DFT results

* Rb₆Ba₂CaI₁₂ (space group R-3): diffusion Monte Carlo on cohesion (with LDA's fixed nodes, against r²SCAN) DMC correction to E_coh 0.08 eV atom⁻¹
* Zr3SiO8 (space group I-42m): diffusion Monte Carlo on cohesion (with LDA's fixed nodes, against r²SCAN) DMC correction to E_coh 0.08 eV atom⁻¹